Simulation summary

Within r2SCAN meta-GGA, an O atom (bonded to 1 Ga and 3 Zn at 1.90 to 2.10 Å) in amorphous mixed oxide of indium, gallium and zinc in the atomic proportions 1:2:1 (no defects, quench #2) (remark: such values missed their lab check; a learned potential made the glass) is found to have a ¹⁷O QCC (C_Q) of 2.26 MHz and an EFG asymmetry parameter η of 0.54.

Within r2SCAN meta-GGA, the C(Si)-Liᵢ associate in alpha-quartz silica (space group P3₂21) (charge -1, C1 symmetry, local vibrational mode: the 2nd highest of 3, an asymmetric O-C-O stretch, in a phonon gap) (remark: its lab check passed, but had no case like this) is found to have a mode frequency (harmonic) of 1018 cm^-1 and a vibrational frequency in the harmonic approximation with the defect's C labelled as ¹³C rather than ¹²C of 999 cm^-1.

Within r2SCAN+rVV10, Si0.5Ge0.5(100)-(2×1), with one Cl on each dimer atom, after replacing 1.6 Cl per nm² by F (1.23 nm² cell) (remark: from a provisional projection; one random arrangement of the alloy) is found to have a mean F-Si ICOHP for added F bonded to 1 Si of -8.29 eV and an avg. F-Si bond order from ICOBI, added F on 1 Si of 0.68.

Within ωB97M-V//ωB97X-D3(BJ), gas-phase negative ion formation via e⁻ + InClBr → InBr + Cl⁻ (remark: not checked against measurements) is found to have a thermodynamic threshold (T = 0 K) of -1.65 eV.

Within PBEsol (partly with r2SCAN force constants) + T-matrix and Boltzmann transport, Sc(Zn) in wurtzite zinc oxide (space group P6₃mc) (1×10²⁰ cm⁻³ of defects in the +1 charge state, neglecting phonon-carrier scattering) (remark: the same calculation in r2SCAN missed its lab check on dopants that give free carriers; the defect's scattering is probably a little low) is found to have a ⟨τph-def⁻¹⟩ at 1.5 THz (IFC perturbation only) of 1.4 ns⁻¹, a ⟨τph-def⁻¹⟩ at 2 THz (IFC perturbation only) of 5.0 ns⁻¹, a ⟨τph-def⁻¹⟩ at 3 THz (IFC perturbation only) of 15 ns⁻¹ and a ⟨τph-def⁻¹⟩ at 4 THz (IFC perturbation only) of 10 ns⁻¹.

Within ωB97M-V/C-PCM//B3LYP-D4 with no outer waters, the aqueous-phase conversion of [Ga(H₂O)₆]³⁺ to [Ga(SO₃)(H₂O)₅]⁺ by uptake of SO₃²⁻ and loss of H₂O (ligand, in any protonation state: sulfite) (remark: the same calculation in ωB97M-V/SMD missed its lab check) is found to have a log10 of the stability constant at 25 °C of 40.1.

the surface reaction between WOF₄* and BH₂* giving WOF₃* and BH₂F* on tungsten (110) was studied in harmonic transition-state theory on optB88-vdW//rev-vdW-DF2 (remark: the same calculation in rev-vdW-DF2 missed its lab check on barriers), where its log10 of the forward rate constant in s⁻¹ at 200 °C, per site at unit coverages equals 4.2, its log10 of the forward rate constant in s⁻¹ at 300 °C, per site at unit coverages equals 5.7, its log10 of the forward rate constant in s⁻¹ at 400 °C, per site at unit coverages equals 6.7 and its log10 of the backward rate constant in site⁻¹ s⁻¹ at 300 °C and unit coverages equals 1.4.

Within BEEF-vdW on rev-vdW-DF2 geometries, an ordered monolayer of the phosphonic acid C6H7O3P (R-PO(OH)2 → RPO3H* + H*, R = phenyl, H* on a surface anion) on pristine m-HfO₂(001) (molecules packed at 3.79 per nm², 2 to a cell) (remark: this kind of calculation missed its lab check; such changes were mostly too negative; includes a rearrangement of the surface) is found to have a WF shift vs. uncoated substrate (flat-band vacuum-level step) of -1.71 eV.

Within r2SCAN+rVV10 with HSE06 band edges, Rh(W) in 2H-tungsten disulfide (optimal growth conditions for doping, Rh at -1.17 eV and W at -2.15 eV on a chemical-potential scale where the pure elements are 0) (remark: a lower state may be missing; not checked against measurements) is found to have a defect formation energy at the valence band maximum (q = -2) of 5.11 eV.

Within harmonic transition-state theory on r2SCAN+rVV10//rev-vdW-DF2, the bond scission of adsorbed COH that gives CO* and H* on iridium (111) (remark: the same calculation in rev-vdW-DF2 missed its lab check on barriers) is found to have a log10 of the forward rate coefficient in s⁻¹ at 200 °C of 2.1, a log10 of the forward rate coefficient in s⁻¹ at 300 °C of 4.0, a log10 of the forward rate coefficient in s⁻¹ at 400 °C of 5.3 and a log10 of the backward rate constant in site⁻¹ s⁻¹ at 300 °C and unit coverages of -4.2.

MoO2Cl2 adsorbed on a full inhibitor layer of (dimethylamino)trimethylsilane (bound by SiMe3(NMe2) + H* → SiC3H9* + C2H7N; 2.7 per nm²), less one molecule per cell, on amorphous WO3 with 4.1 OH per nm² (a model of tungsten's native oxide) (1.46 nm² cell) was studied in HSE06-D3(BJ)//r2SCAN+rVV10 (remark: not checked against measurements; one patch of a glass that a learned potential made), where its non-dissociative adsorption energy (negative if bound) equals -0.89 eV.

the Y adatom on Al/Y-terminated D019 Al3Y(0001) (ideal cut) was studied in DFT (PBEsol) (remark: not checked against measurements; this ideal face wouldn't be stable in equilibrium), where its E_f^eff at 300 °C (relative to stoichiometric bulk) equals 0.51 eV.

Within r2SCAN+rVV10, the reaction Y* + 3 HCl(g) + 2 CO(g) → Y vacancy holding 3 H + YCl3(CO)2(g) at a top Y atom (originally bonded to 5 O) on clean (111) surface of bixbyite Y₂O₃ (A = 1.94 nm² per surface cell) (remark: not checked against measurements) is found to have an energy change of the overall reaction per etched atom of -1.43 eV.

Within r2SCAN+rVV10, the reaction Ru(tmm)(CO)3 → Ru(tmm)(CO)2* + CO* (Ru(tmm)(CO)3 = tricarbonyl(trimethylenemethane)ruthenium) at a full inhibitor layer of aniline (bound by aniline → C6H6N* + ½ H2; 2.6 per nm²) on bare (110) face of molybdenum (slab cell with a surface area of 1.54 nm²) (remark: not checked against measurements; from a constrained structure, not a true saddle; the inhibitors move aside, over an unknown barrier; the top may be a constrained point on the way into the layer) is found to have a ΔE‡ relative to the separated reactants of 0.60 eV, an ETS − EIS, with the adsorbed state as initial state (IS) of 1.14 eV and a shift of the transition-state energy by the inhibitor, inhibited less uninhibited surface, each at its best site of 5.95 eV.

Within CCSD(T)//ωB97X-D3(BJ), the gas-phase ion-pair formation e⁻ + SiH2MeCl → SiHMeCl⁺ + H⁻ + e⁻ (remark: not checked against measurements) is found to have a thermodynamic threshold (T = 0 K) of 10.46 eV.

Within r2SCAN+rVV10, one Ne atom in amorphous Si4O5N2 (at one cell's bottleneck, in a ring of 7 Si, 2 N and 5 O atoms, centred 2.11 Å from the nearest atom of the undisturbed glass, closest contact Ne to N 2.31 Å) (remark: not checked against measurements; a learned potential made the glass; the barrier is only a lower bound for its path; the top is approximate, as no saddle converged) is found to have a permeation energy barrier ΔE_perm (top of the easiest pathway through the glass, with the free gas as zero) of 0.95 eV, a migration barrier from the lowest-energy site to the highest saddle point on the most favorable path through the glass of 1.10 eV and a zero-point vibrational energy correction to the permeation barrier height of 0.03 eV.

Within B3LYP-D4/C-PCM, the second intermediate in the aqueous cleavage of the Si-O bond of Si(OSiH3)(OH)F-OSiH3 (a cluster model of SiO2) by H3PO4 (3 further explicit waters, etchant at 1 mol/L, associative path; at this point: adduct) is found to have an interatomic distance r(Si-O) for the bond to the departing group of 1.940 angstrom.

Within rev-vdW-DF2, TiCl₂ (titanium dichloride) (space group R3m) is found to have a top of the phonon spectrum, neglecting LO/TO splitting of 395 cm^-1, a zero-point vibrational energy (ZPVE) of 0.045 eV atom⁻¹ and a molar vibrational entropy at 298 K (per mole of formula units) of 73.8 J/(mol K).

The reaction Hf(OiPr)4 → Hf(OiPr)3* + OiPr* (Hf(OiPr)4 = tetraisopropoxohafnium) on amorphous TiO2 with 4.1 OH per nm² (1.46 nm² cell) was studied in HSE06-D3(BJ)//r2SCAN+rVV10 (remark: not checked against measurements; one patch of a glass that a learned potential made), where its reaction energy from the separated reactants to the adsorbed products equals -2.56 eV.

Within RPBE, O vacancy near the amorphous Al₂O₃/amorphous InGaZnO₄ interface (6.4 Å into the amorphous InGaZnO4 from interface 1, total charge 0, reaction: the O vacancy + H2 → 2 H on its cations) (remark: one path at one site in one model; an end point may not be fully relaxed; more than one step, with one saddle converged; not checked against measurements) is found to have an apparent activation energy relative to the separated neutral site and gas-phase H₂ of 2.44 eV.

Within B2GP-PLYP-D3(BJ)//ωB97X-D3(BJ), the gas-phase dissociation MoO2S → MoOS + O (remark: not checked against measurements) is found to have a D_0 of 6.12 eV.

Within harmonic transition-state theory on optB88-vdW//rev-vdW-DF2, the reaction CHCHCHCHC* → CHCHCH* + CHC* on Si-terminated PtSi(011) (axes b < a < c) (remark: the same calculation in rev-vdW-DF2 missed its lab check on barriers; the surface itself rearranges) is found to have a log10 of the forward rate coefficient in s⁻¹ at 200 °C of -2.6, a log10 of the forward rate coefficient in s⁻¹ at 300 °C of 0.3 and a log10 of the forward rate coefficient in s⁻¹ at 400 °C of 2.3.

Within harmonic transition-state theory on optB88-vdW//rev-vdW-DF2, the reaction Ti(N(CH3)2)4* → Ti(CH3NCH2)(N(CH3)2)3* + H* on Si-terminated C54-TiSi2(111) precovered with 17.6 Ti per nm² (lateral cell area: 1.82 nm²) (remark: the same calculation in rev-vdW-DF2 missed its lab check on clean surfaces' barriers; the barrier may be too high, as the path starts above the reactants' lowest state; the program warned about an electronic state; may be too fast, as any rise to the separated fragments isn't counted) is found to have a log10 γ at 300 °C, γ = reaction probability per gas-surface collision of 0.0.

As(Zr) in baddeleyite (zirconia) (ground-state configuration in each charge state) was studied in HSE06 hybrid DFT (remark: not checked against measurements), where its V_rel (q = -1, EF = VBM) equals 5.6 Å3, its ΔV_rel (q = -1, EF = EC) equals 6.2 Å3, its slope of defect formation energy vs. (001) biaxial tensile strain, charge state -1, Fermi level at VBM equals -95 meV/% and its strain coefficient of the formation energy for uniaxial stress along [100], tension positive, charge state q = -1, EF = VBM equals -83 meV/%.